First-principles data

We ran r2SCAN on a C dangling bond (backed by three Si) with added H near the interface of nitrided SiO2 on 4H-SiC(11-20) (0.8 Å into the 4H-SiC from interface 1) (remark: one site in one model; this method missed its lab check) and found that its r(C-H) at charge 0 is 1.099 Å, its harmonic-approximation C-H stretch wavenumber ν̃ at q = 0 is 3021 1/cm, its anharmonic C-H stretch wavenumber, charge state 0 is 2904 1/cm, its harmonic vibrational frequency of the C-D stretch, charge 0 is 2218 1/cm and its ν$_{anh}$(C-D), charge 0 is 2155 1/cm.